First-principles data

| Crystal | Case | Theory | Remark | Result |
|---|---|---|---|---|
| Si self-diffusion along the Σ3 (111)[1-10] symmetric tilt grain boundary in diamond-cubic Si | charge 0 | HSE | not checked against measurements; a filled level lies in the conduction band, so the defect's own charge may not be the cell's; not relaxed in its magnetic state | activation energy difference relative to bulk diffusion, along the easiest direction -0.24 eV |
| (010)-oriented β-Ga2O3 with a hydroxylated surface, 5.8 terminal and 5.8 bridge-bonded OH per nm² | reaction OH* + MeOH → OMe* + H2O (surface group's replacement), 1.37 nm² cell | HSE06-D3(BJ)//r2SCAN+rVV10 | not checked against measurements | ΔE_ads before reaction (negative if bound) -0.88 eV; reaction energy ΔE, separated reactants → separated products -0.01 eV; reaction energy excluding product desorption (separated reactants to adsorbed products) -0.62 eV; desorption energy of the gas-phase product 0.61 eV |
| second intermediate in the cleavage of the Si–N bond of the SiCN cluster model Si(OH)3-N(CH3)SiH3 by OH⁻ in aqueous solution | 3 further explicit waters, etchant at 1 mol/L, associative path; at this point: adduct | ωB97M-V/SMD//B3LYP-D4 | - | Wiberg bond index (WBI) for the Si-N bond to the departing group 0.34; IAO partial charge of the central Si 1.85 e; IAO-derived partial atomic charge on the N being displaced -0.80 e |
| α-cristobalite SiO2(101) with a single-silanol density of 4.9 nm⁻² | reaction Sn-O-H* + AlMe3 → Sn-O-AlMe2* + CH4 (next cycle's ligand exchange; following O-H* + SnCl4 → O-SnCl3* + HCl and then O-SnCl3* + H2O → O-SnCl2(OH)* + HCl and then O-SnCl2(OH)* + H2O → O-SnCl(OH)2* + HCl and then O-SnCl(OH)2* + H2O → O-Sn(OH)3* + HCl; the grafted Sn is bonded to one O and one OH of the surface), 1.63 nm² cell | r2SCAN+rVV10 | this method missed its lab check on barriers; the starting surface has a lower form | E(TS) − E(adsorbed reactants) 0.57 eV; E(TS) − E(separated reactants) -0.86 eV; backward activation energy from the adsorbed product complex 1.92 eV |